When ZnTe (F-43m) (in tension along [100], other stresses relaxed) is calculated with DFT (r2SCAN), the E (small strain) is 45 GPa.